Task: estimate the r²SCAN+rVV10 result for ZrTi2S3Se3 in P3m1.
Answer: calculated minimum vertical band gap 0.392 eV

Task: estimate the hybrid DFT (HSE06) result for rhombohedral ScTl$_2$InCl$_6$ in No. 146 (+1.5% uniaxial strain parallel to [1$\bar{1}$00]).
Answer: calculated minimum vertical band gap 3.736 eV

Q: What does evGW0@r²SCAN give for Sr2BiTaO6 in Fm-3m?
A: The calculated minimum vertical band gap is 3.480 eV.

Task: estimate the DFT (LDA) result for monoclinic Ag$_2$CdGeSe$_2$Te$_2$ in No. 5 (remark: doubtful: the gap is so narrow that the bands may be crossed or inverted).
Answer: calculated minimum vertical band gap 0.046 eV

Q: What does HISS+SOC give for trigonal ordered In$_{0.75}$Al$_{0.25}$As in No. 156?
A: The calculated minimum vertical band gap is 1.144 eV.

Q: What does evGW0@r²SCAN give for Li2MgZnH6 in R3 (at 12 GPa)?
A: The calculated minimum vertical band gap is 5.684 eV.

Task: estimate the LDA (VWN) result for trigonal KGeP in No. 156.
Answer: calculated minimum vertical band gap 0.610 eV

Task: estimate the hybrid DFT (HSE06) result for rhombohedral ordered Mg$_{0.5}$Cd$_{0.5}$O in No. 166 (ε$_{biax}$ = +2% in the (0001) plane, all other strains zero).
Answer: calculated minimum vertical band gap 3.201 eV, strain energy 9.042 meV per atom and direction-averaged in-plane stress σ$_{ip}$ (positive for tension) 6.530 GPa

Task: estimate the hybrid DFT (HSE06) result for cooperite (PtS) (-1% uniaxial strain parallel to [100]).
Answer: calculated minimum vertical band gap 1.771 eV, strain energy 0.994 meV per atom and uniaxial stress (tension positive) -1.707 GPa
As measured, PtS (tetragonal, B17, P42/mmc) has a band gap of 0.64 eV (polycrystal, thermal gap, p-type).

Q: What does hybrid DFT (HSE06) give for orthorhombic MgLa$_2$O$_4$ in No. 74?
A: The calculated minimum vertical band gap is 4.540 eV, the G$_H$ is 47.03 GPa, the Young's modulus (Voigt–Reuss–Hill average) is 121.5 GPa, the VRH Poisson's ratio is 0.292, the polycrystalline longitudinal sound velocity is 5.402 km/s and the transverse sound velocity v$_t$ of the polycrystalline aggregate is 2.929 km/s.

Task: estimate the DFT (r2SCAN) result for tetragonal SnO$_2$ in No. 82.
Answer: calculated minimum vertical band gap 3.005 eV
In the lab, SnO2 (P42/mnm) shows a band gap of 3.5 eV (n-type electrode).

Q: What does hybrid DFT (HSE06) give for ZnAlBO4 in I-4 (at 4 GPa)?
A: The calculated minimum vertical band gap is 6.449 eV.